1. orthorhombic Mn2B2Si (space group Cmmm): HSE06 hybrid DFT N(E) within ~0.2 eV of EF 0.184 states/eV per atom
2. tetragonal FeGa2S4 (space group P-42m): DFT (PBEsol) (remark: not the ground state; without LO-TO splitting) top zone-centre optical mode 346 cm-1
3. cubic NiPt (space group Pm-3m): vdW-DF3-opt2 volume 12.9 Å3/atom
4. Au3Sn6BiSb2 (space group C2/m): r2SCAN meta-GGA E_form -0.02 eV/atom
5. cubic MgTiAuPd (space group F-43m): PET-MAD-S 1.6 (machine-learned potential) (remark: without LO-TO splitting) top zone-centre optical mode 270 cm-1
6. tetragonal Pt4GeSi (space group P4/mmm): r2SCAN meta-GGA frequency of the lowest Γ-point optical mode (negative values denote imaginary frequencies) 73.20 cm-1
7. monoclinic CdZn3Te4 (space group Pm), keeping the MgZn3Te4 lattice: HSEsol+SOC theoretical electronic band gap 1.58 eV
8. MoTe2 (space group P-6m2): HSE06 hybrid DFT theoretical electronic band gap 1.42 eV [experiment: MoTe2 (phase not stated): band gap = 1.0 eV (layer-type structure)]
9. rhombohedral BiSb3Se4Te2 (space group R3m): r²SCAN+rVV10 volume 29.4 Å3/atom
10. tetragonal TiRu2Ge (space group P4/mmm): DFT-LDA volume 13.3 Å3/atom
11. trigonal Ti3TaIn2C2 (space group P3m1): r²SCAN+D3(BJ)-ATM+SOC N(E) within ~0.2 eV of EF 0.338 states/eV per atom
12. epsilon-Ti2N (space group P4_2/mnm), -0.75% uniaxial deformation along [110]: HSE06 hybrid DFT (remark: without LO-TO splitting) top zone-centre optical mode 665 cm-1
13. SnGe (space group Cm): optPBE-vdW N(E) within ~0.2 eV of EF 0.419 states/eV per atom, ⟨vF⟩ 5.983 10⁵ m/s
14. corundum-type V2O3 (space group R-3c): DFT-LDA total magnetic moment per atom 0.45 μB/atom
15. monoclinic BaSrH3Cl (space group C2/m): DFT (PBEsol) (remark: doubtful) electron effective mass m* 0.55 m_0
16. cubic PtInSi (space group F-43m): HSE06 hybrid DFT theoretical electronic band gap 0.00 eV
17. tetragonal MnRh2Al3 (space group P4/mmm), (110) biaxial strain, ε = +2%: MACE-MPA-0 (machine-learned potential) volume 13.7 Å3/atom
18. trigonal BaSbBiO6 (space group P312): r²SCAN+D3(BJ)-ATM frequency of the lowest Γ-point optical mode (negative values denote imaginary frequencies) 91.35 cm-1, average high-frequency dielectric constant 3.636, directionally averaged long-wavelength refractive index 1.907, birefringence n∥ − n⊥ relative to the optic axis -0.226
19. Zn3SSe2 (space group I-4m2), +1.6% biaxial strain in the (001) plane: Stillinger-Weber (force field) volume 22.2 Å3/atom
20. rhombohedral TiMo4 (space group R-3m): HSE06 hybrid DFT E_form -0.13 eV/atom
21. rhombohedral NaRuF6 (space group R-3), (0001) biaxial strain, ε = +0.5%: r2SCAN meta-GGA volume 14.6 Å3/atom
22. ZrVAl2 (space group P4/mmm): DFT-LDA E_form -0.26 eV/atom
23. orthorhombic AtCl3 (space group Cmc2_1), [100], [001] shear strain component = +5.4%: HSE06+D3 (remark: doubtful: it relaxed to a cell whose proportions differ from the given one's by over 8%) theoretical minimum vertical band gap 2.524 eV, strain energy per atom 0.756 meV per atom, shear stress component 0.128 GPa
24. orthorhombic SrTi2N3 (space group Immm): r²SCAN+SOC theoretical electronic band gap 0.00 eV